[r2SCAN meta-GGA] Fe7Si6Ta4 (Im-3m, #229): volume = 12.7 Å³/atom
[r2SCAN meta-GGA] Mo4Nb3V (Pmmm, #47): elastic constant (C44) = 122 GPa, elastic constant (C55) = 55.2 GPa, elastic constant (C66) = 49.9 GPa
[r2SCAN+U] olivine FeMnO4Si: hole mass (along b) = 8.6 m_e, hole mass (along c) = 11 m_e, hole mass (along a) = 46 m_e
[r2SCAN meta-GGA] CaHgSi (Cmcm, #63): states at the Fermi level = 0.32 per eV per atom